Calculated properties

PET-OMat-S (machine-learned potential) gives ZnAgNaSiTe4 (I-4) (remark: doubtful: the cell and its end members may not have kept one structure) an energy of mixing from Na2ZnSiTe4 and Ag2ZnSiTe4 in the I-4 structure of 3.255 meV/atom.